DFT results

[HSE06] missing C atom near the SiO2/4H-SiC(1-100) interface, 1.2 Å into the 4H-SiC from interface 2, at a site bonded to 4 Si (remark: one site in one model): net spin magnetic moment in charge state 0 = 0.00 Bohr magnetons, shortest Si-Si distance across the vacancy in charge state 0 = 2.53 Å